Calculated properties

GaN (P6₃mc, no. 186), Ga vacancy at the a-type threading edge dislocation, Burgers vector 1/3⟨11-20⟩, line along [0001], glide plane (1-100), core structure: 5/7 ring, one defect per 10.4 Å of line
functional: r²SCAN
remark: this method missed its lab check in Si
binding energy to the dislocation (positive = attractive) at a Fermi level 1.14 eV above the VBM: 5.29 eV
binding energy to the dislocation (positive = attractive) at a Fermi level 1.99 eV above the VBM: 3.64 eV